Task: estimate the optB88-vdW//rev-vdW-DF2 result for the reaction Ru(C2H5)Cp(CO)2* → RuCp(CO)2* + C2H5* on Ru(0001) (remark: the same calculation in rev-vdW-DF2 missed its lab check).
Answer: transition-state energy relative to the adsorbed reactant 0.49 eV and TS energy vs. gas-phase reactant -2.15 eV

Q: What does r²SCAN+rVV10//rev-vdW-DF2 give for dissociation of adsorbed SiHSiH into 2 adsorbed SiH on Mo(321) (remark: the same calculation in rev-vdW-DF2 missed its lab check)?
A: The transition-state energy relative to the adsorbed reactant is 0.53 eV.

Q: What does rev-vdW-DF2 give for the reaction CCHC(O)CHC* → CCHCO* + CHC* on Rh(211) (remark: this method missed its lab check)?
A: The transition-state energy relative to the adsorbed reactant is 0.53 eV.